Calculated properties

According to RPBE//r2SCAN+rVV10, the reaction O-Hf(NEtMe)3* + H2Se → O-Hf(NEtMe)2(SeH)* + HNEtMe (co-reactant's ligand exchange; following O-H* + Hf(NEtMe)4 → O-Hf(NEtMe)3* + HNEtMe; the grafted Hf is bonded to one O and one OH of the surface) on α-cristobalite SiO₂(101) with 4.9 single Si-OH groups per nm² (1.63 nm² surface cell) (remark: r2SCAN+rVV10 missed its lab check on barriers; a lower path may exist; includes a rearrangement after desorption) has an effective energy barrier including the desorption step (largest climb from any state to any later state) of 0.66 eV.

According to rev-vdW-DF2//r2SCAN+rVV10, the etch step *MoF4 + *F → MoF5(g) (the Mo is an adatom, and takes F from the terrace) on Mo(110) whose terrace holds 8.0 F atoms per nm² (1.12 nm² surface cell) (remark: not checked against measurements; a higher saddle may lie on the way; its electronic state is in doubt; the open-shell product is less sure) has an overall activation barrier including product desorption (maximum energy increase from any state to a subsequent one) of 3.79 eV.

According to BEEF-vdW on rescaled rev-vdW-DF2 geometries, hydrogen outdiffusion at the ruthenium (0001) surface (hydrogen overlayer of 15.7 atoms/nm² (9 per cell), most loosely bound atom migrating from its most stable interstitial site in the top 2.15 Å to its most stable adsorption site, others left adsorbed) (remark: not checked against measurements) has an overall energy barrier without zero-point correction of 0.08 eV.

According to BEEF-vdW on rescaled rev-vdW-DF2 geometries, O migration at Rh(100) (toward the bulk) (O coverage 10.4 nm⁻² (6 per cell), least strongly bound atom, lowest-energy subsurface site at depth ≤ 2.15 Å → lowest-energy site at depth 2.15–4.3 Å, others stay on the surface) (remark: not checked against measurements; the layer reconstructs the surface, and other reconstructions may be lower) has an overall energy barrier without zero-point correction of 2.27 eV.

At the rev-vdW-DF2//r2SCAN+rVV10 level, the etch step (*Si)SiH3 + H(g) → *Si• + SiH4(g) (H• breaking the last Si-Si back bond) on Si(111), with one H on each top Si atom (1.15 nm² cell) (remark: r2SCAN+rVV10 missed its lab check on barriers; no saddle was found; semilocal DFT tends to lower or remove radicals' barriers) shows an overall Ea (max. rise from any state to a later one, incl. desorption) of 0.22 eV.

At the BEEF-vdW on rescaled rev-vdW-DF2 geometries level, out-diffusion of carbon at the stepped (211) surface of iridium (1.4 C atoms/nm², from the lowest-energy site at a depth of 2.15–4.3 Å to the lowest-energy site within 2.15 Å below the surface) shows an overall energy barrier without zero-point correction of 1.41 eV.

According to rev-vdW-DF2, outward diffusion of N at the Cu(100) surface (1.7 N atoms/nm², from its most stable site up to 2.15 Å deep to that on the surface) has an overall energy barrier without zero-point correction of 0.10 eV, a zero-point energy (ZPE) contribution to the activation barrier of -0.03 eV and a frequency factor at 300 °C of 8.4e+12 s⁻¹.

According to BEEF-vdW on rescaled rev-vdW-DF2 geometries, outward hopping of atomic boron at the Si-terminated C54-type TiSi₂(111) surface (axes a < b < c, 1.5 B atoms/nm², from its most stable site up to 2.15 Å deep to that on the surface) (remark: not checked against measurements; the clean surface is partly reconstructed) has an overall energy barrier without zero-point correction of 0.80 eV.

At the ωB97M-V//r2SCAN+rVV10 with a CCSD(T) cluster correction level, the reaction H(g) + H* → H2(g) (abstraction by a radical) at a surface Si atom on H-covered 4H-SiC(11-20) (1.07 nm² cell) (remark: r2SCAN+rVV10 missed its lab check on barriers; no saddle was found) shows an effective energy barrier including the desorption step (largest climb from any state to any later state) of 0.08 eV.

According to r2SCAN+rVV10 on rescaled rev-vdW-DF2 geometries, inward diffusion of H at the Al-terminated RuAl(100) surface (the most weakly bound atom of an adsorbed layer of 9.8 H atoms/nm² (7 per cell), with the others left on the surface, from its most stable site on the surface to that up to 2.15 Å deep) (remark: not checked against measurements) has an overall energy barrier without zero-point correction of 1.09 eV.

At the rev-vdW-DF2//r2SCAN+rVV10 level, the etch step *Hf + *NH2 + HBr(g) → *Hf-Br + NH3(g) (HBr turning NH2 into NH3) on aminated m-HfO₂(001) with 3.8 bridging NH₂ and 3.8 bridging OH per nm² (1.06 nm² surface cell) (remark: not checked against measurements; a better way to the gas may need less; no saddle was found; the surface is metastable, as it has a lower form) shows an overall activation barrier including product desorption (maximum energy increase from any state to a subsequent one) of 1.05 eV.

According to BEEF-vdW on rescaled rev-vdW-DF2 geometries, outward diffusion of C at the Si-terminated CoSi2(111) surface (2.0 C atoms/nm², from its most stable site 2.58 to 5.16 Å deep to that up to 2.58 Å deep) (remark: not checked against measurements; the thin clean slab is slightly more stable with its upper planes slid; a whole plane shifted sideways, so it may depend on the slab's size; metastable, as a structure with a displaced host atom lies lower; the saddle leads to a state with a displaced host atom) has an overall energy barrier without zero-point correction of 0.60 eV.